First-principles data

Within PBE+D3(BJ), Ti₃ReS₅Se₃ (P3m1) is found to have a crystal density of 5.275 g/cm^3, an average nearest-neighbor distance of 2.455 Å, a unit-cell parameter a of 3.329 Å, a unit-cell parameter c of 23.85 Å and a Ti-site bond length averaged over the 6 nearest neighbours of 2.483 Å.
Within PBEsol, CaPbHf₂O₆ (Pmm2) is found to have a crystal density of 8.435 g/cm^3, an average nearest-neighbor distance of 2.106 Å, a unit-cell parameter a of 4.053 Å, a lattice constant b of 8.130 Å, a unit-cell parameter c of 4.184 Å and a Hf-site bond length averaged over the 6 nearest neighbours of 2.065 Å.
rock-salt SrSe (Fm-3m) was studied in r2SCAN, where its crystal density equals 4.473 g/cm^3, its average nearest-neighbor distance equals 3.139 Å, its unit-cell parameter a equals 6.277 Å and its Sr-site bond length averaged over the 6 nearest neighbours equals 3.139 Å. In the lab, it shows a density of 4.54 g/cm³ and a = 6.246 Å (rock salt).
Within PBEsol, LuSc₂F₉ (Cmmm) is found to have a crystal density of 3.493 g/cm^3, an average nearest-neighbor distance of 2.022 Å, a unit-cell parameter a of 5.794 Å, a lattice constant b of 17.39 Å, a unit-cell parameter c of 4.115 Å and a Lu-site bond length averaged over the 6 nearest neighbours of 2.107 Å.
Cs₂BaPbBr₆ (P4/mmm) was studied in PBE, where its crystal density equals 3.831 g/cm^3, its average nearest-neighbor distance equals 3.284 Å, its unit-cell parameter a equals 6.185 Å, its unit-cell parameter c equals 12.35 Å and its Br-site bond length averaged over the 2 nearest neighbours equals 3.091 Å.
Within LDA, Cs₂Sn₂Cl₃Br₃ (Cm) is found to have a crystal density of 4.134 g/cm^3, an average nearest-neighbor distance of 2.965 Å, a unit-cell parameter a of 7.845 Å, a lattice constant b of 7.845 Å, a unit-cell parameter c of 11.09 Å and a lattice angle β of the conventional cell of 90.01 °.
Within PBEsol, HTlO₂ (Pa3̄) is found to have a crystal density of 9.347 g/cm^3, an average nearest-neighbor distance of 1.482 Å, a unit-cell parameter a of 5.525 Å and a Tl-site bond length averaged over the 6 nearest neighbours of 2.288 Å.
Li₉Sn₄ (P6₃/mmc) was studied in PBE, where its crystal density equals 3.571 g/cm^3, its average nearest-neighbor distance equals 2.811 Å, its unit-cell parameter a equals 4.745 Å, its unit-cell parameter c equals 25.63 Å and its d_avg (Sn site to first-shell neighbours) equals 3.040 Å.
ZnSe (P4/nmm) was studied in r2SCAN+D3(BJ), where its crystal density equals 5.418 g/cm^3, its average nearest-neighbor distance equals 2.502 Å, its unit-cell parameter a equals 4.069 Å and its shortest Zn nearest-neighbor distance equals 2.502 Å. In experiments on ZnSe (F-43m), the density is 5.263 g/cm³.
Within r2SCAN, TiYSc₂O₆ (R32) is found to have a crystal density of 4.373 g/cm^3, an average nearest-neighbor distance of 2.012 Å, a unit-cell parameter a of 5.548 Å, a unit-cell parameter c of 13.79 Å and a Ti-site bond length averaged over the 3 nearest neighbours of 1.940 Å.
Within PBEsol, Ba₃CaSi₈ (Cmmm) is found to have a crystal density of 3.981 g/cm^3, an average nearest-neighbor distance of 2.682 Å, a unit-cell parameter a of 8.344 Å, a lattice constant b of 9.723 Å, a unit-cell parameter c of 6.959 Å and a Ca-site bond length averaged over the 12 nearest neighbours of 3.364 Å.
Zn3P2 (P-3m1) was studied in r2SCAN, where its crystal density equals 5.173 g/cm^3, its average nearest-neighbor distance equals 2.460 Å, its unit-cell parameter a equals 3.868 Å, its unit-cell parameter c equals 6.393 Å and its d_avg (Zn site to first-shell neighbours) equals 2.541 Å. Experiment gives Zn3P2 (tetragonal D5_9 type, P42/nmc) a density of 4.55 g/cm³.
zinc-blende GaN (F-43m) was studied in PBEsol, where its crystal density equals 6.117 g/cm^3, its average nearest-neighbor distance equals 1.947 Å, its unit-cell parameter a equals 4.497 Å and its shortest Ga nearest-neighbor distance equals 1.947 Å. As measured, GaN (F-43m) has a density of 6.095 g/cm³ (zincblende) and a = 4.51 Å (cubic).
Within PBEsol, LiCdSn (P6₃/mmc) is found to have a crystal density of 6.031 g/cm^3, an average nearest-neighbor distance of 2.932 Å, a unit-cell parameter a of 4.825 Å, a unit-cell parameter c of 6.503 Å and a Cd-site bond length averaged over the 11 nearest neighbours of 3.110 Å.
Within PBE, Nb₂ZrO₆ (Immm) is found to have a crystal density of 6.453 g/cm^3, an average nearest-neighbor distance of 2.168 Å, a unit-cell parameter a of 3.577 Å, a lattice constant b of 5.025 Å, a unit-cell parameter c of 10.68 Å and a Nb-site bond length averaged over the 8 nearest neighbours of 2.170 Å.
Within LDA, Fe₃Pt₂Ni₃ (P4mm) is found to have a crystal density of 13.06 g/cm^3, an average nearest-neighbor distance of 2.509 Å, a unit-cell parameter a of 3.583 Å, a unit-cell parameter c of 7.265 Å and a Fe-site bond length averaged over the 12 nearest neighbours of 2.557 Å.
Within PBE, MnRuCo₂Si₂ (P3̄m1) is found to have a crystal density of 7.728 g/cm^3, an average nearest-neighbor distance of 2.420 Å, a unit-cell parameter a of 3.988 Å, a unit-cell parameter c of 5.150 Å and a Si-site bond length averaged over the 11 nearest neighbours of 2.558 Å.
K₂MgO₂ (Immm) was studied in PBEsol, where its crystal density equals 2.493 g/cm^3, its average nearest-neighbor distance equals 2.264 Å, its unit-cell parameter a equals 3.092 Å, its lattice constant b equals 5.255 Å, its unit-cell parameter c equals 11.03 Å and its Mg-site bond length averaged over the 4 nearest neighbours equals 2.060 Å.
K₂PbBrF₆ (Fm3̄m) was studied in r2SCAN, where its crystal density equals 3.538 g/cm^3, its average nearest-neighbor distance equals 2.419 Å, its unit-cell parameter a equals 9.655 Å and its Br-site bond length averaged over the 6 nearest neighbours equals 2.743 Å.
NbMnPb (P6̄2m) was studied in PBEsol, where its crystal density equals 10.73 g/cm^3, its average nearest-neighbor distance equals 2.713 Å, its unit-cell parameter a equals 6.996 Å, its unit-cell parameter c equals 3.886 Å and its Pb-site bond length averaged over the 9 nearest neighbours equals 2.772 Å.
Within PBE, LiAuF₂ (P4/mmm) is found to have a crystal density of 5.790 g/cm^3, an average nearest-neighbor distance of 2.049 Å, a unit-cell parameter a of 4.115 Å, a unit-cell parameter c of 4.098 Å and an Au-site bond length averaged over the 6 nearest neighbours of 2.623 Å.
Within PBEsol, Sr3O2Se (P-3m1) is found to have a crystal density of 5.015 g/cm^3, an average nearest-neighbor distance of 2.695 Å, a unit-cell parameter a of 3.853 Å, a unit-cell parameter c of 9.629 Å and a Se-site bond length averaged over the 6 nearest neighbours of 2.973 Å.
Within r2SCAN, Sr₂OCl₂ (Cmmm) is found to have a crystal density of 3.619 g/cm^3, an average nearest-neighbor distance of 2.706 Å, a unit-cell parameter a of 5.064 Å, a lattice constant b of 13.68 Å, a unit-cell parameter c of 3.473 Å and a Sr-site bond length averaged over the 2 nearest neighbours of 2.412 Å.
Within PBEsol, AuCu₃Ge₄ (P2/m) is found to have a crystal density of 8.671 g/cm^3, an average nearest-neighbor distance of 2.489 Å, a unit-cell parameter a of 5.045 Å, a lattice constant b of 3.917 Å, a unit-cell parameter c of 6.572 Å and a lattice angle β of the conventional cell of 90.27 °.